DFT results

Within PW6B95-D3(BJ)//ωB97X-D3(BJ), the product complex of the gas-phase abstraction Co(acac)2 + O → Co(CH3C(O)CHC(CH2)O)(acac) + OH (sextet; acac: acetylacetonate) (remark: not checked against measurements) is found to have a H(298 K) − ΣH(free reactants, 298 K) of -164.7 kJ mol⁻¹.